Simulation summary

Crystal & Space group & Case & Theory & Result \\
\hline
AgAlZrTe4 & I-4, no. 82 & - & MACE-MPA-0 (machine-learned potential) & lowest optical phonon at the zone centre (negative if imaginary) 25.39 cm⁻¹ \\
MgPb3S4 & C2/m & +2% biaxial strain in the (001) plane & r2SCAN & hole mass (harmonic mean over directions) 0.276 m_e; energy relative to the unstrained cell 5.889 meV/atom; mean in-plane stress, positive in tension 1.912 GPa \\
TaSi7C8 & P3m1 & - & PET-OMat-S (machine-learned potential) & volume 11.0 Å³/atom \\
β-Al2TiO5 & - & - & r2SCAN & transverse speed of sound in a polycrystal 5.308 km/s; elastic Debye temperature 813.2 K \\
NiSiS & Pca21 & - & PBEsol & formation energy -0.54 eV/atom \\
PbCrF6 & R-3, no. 148 & - & r2SCAN & net magnetic moment 0.25 μB/atom \\
Ag2HgGeSSe3 & Cm, no. 8 & - & r2SCAN & volume 25.6 Å³/atom \\
C12H10Br2ZnN2O4 & P-1, no. 2 & in the C12H10Cl2ZnN2O4 lattice & r2SCAN+D3(BJ) & hole mass (harmonic mean over directions) 0.876 m_e \\
YZnSn & P63/mmc & - & PBEsol & formation energy -0.60 eV/atom \\
Cs2ScCl5 & P4/mmm, no. 123 & - & HSE06 & volume 36.7 Å³/atom \\
Hf5Mo4 & P-3m1, no. 164 & - & PET-OMat-S (machine-learned potential) & bulk modulus 137 GPa \\
Hg2Cd2S3Se & Pmm2, no. 25 & - & HSE06 & volume 26.6 Å³/atom \\